DFT results

Al5 Ga3 O12 in C2/c was studied in HSE06, where its average volume per atom equals 9.6 Å³/atom.